Calculated properties

rhombohedral In$_{4}$AlN$_{3}$P$_{2}$ (R3m, no. 160), C substitutional on N ($\mathrm{C_{N}}$) (next to 4 In), 16.7% C-doped by r2SCAN+SOC => density of states within about 0.4 eV of the Fermi level 0.134 states/eV per atom
monoclinic BaMgAg$_{2}$In$_{2}$ (C2/m, no. 12), Sr substitutional on Ba ($\mathrm{Sr_{Ba}}$), substitution level 1/4 by LDA => density of states within about 0.4 eV of the Fermi level 0.485 states/eV per atom
HfZr2Se3Te3, Br substituting for Te (site 3 of 3) in a sheet, 1 in 9 by optB88-vdW (remark: doubtful) => density of states within about 0.4 eV of the Fermi level 0.266 states/eV per atom
tetragonal GeSiC (I$\bar{4}$m2, no. 119), As substitutional on Si ($\mathrm{As_{Si}}$), substitution level 1/10 by optB86b-vdW => density of states within about 0.4 eV of the Fermi level 0.147 states/eV per atom